Calculated properties

At the PBE+D3(BJ) level, HfNbSn₂Te₈ (hafnium niobium tin telluride) [Cm] shows a mean atomic volume of 29 Å³/atom.